The etch step *CoBr + *Br → CoBr2(g) (the Co is an adatom, and takes Br from the terrace) on (0001) surface of cobalt carrying 1.2 Br per nm² on the terrace (periodic surface cell, 0.84 nm² in area) was studied in r2SCAN+rVV10 (remark: the saddle may be that of another motion), where its r(Co-Br) at the TS, bond formed equals 3.52 Å, its r‡(Co-Br), shorter of two cleaved bonds equals 2.47 Å, its r‡(Co-Br), longer of two cleaved bonds equals 2.51 Å and its lower bound on the magnitude of the transition-state imaginary frequency equals 38 cm-1.